Calculated properties

We ran r2SCAN+rVV10 on 1,3-diisopropyltriazene adsorbed on α-cristobalite SiO2(101) with 4.9 single silanols per nm² (molecular adsorption, coverage 0.61 nm⁻²) and found that its shortest hydrogen bond (O-H···N, from the surface's H to the acceptor) is 1.67 Å, its largest change in C-N bond length on adsorption is 0.015 Å and its largest change in N-N bond length on adsorption is 0.010 Å.